Simulation summary

* a free-standing (-111) film of 6 cation layers cut from monoclinic (P21/c) ZrO2, 2×1 cell, bare, doped with 2 Al for Zr and 1 O vacancy per 89 Å² cell, dopants in the outermost cation layer: LDA on r²SCAN+rVV10 geometries (remark: the same calculation in r2SCAN+rVV10 missed its lab check) segregation energy from the film's middle (negative if favorable) -0.948 eV per Al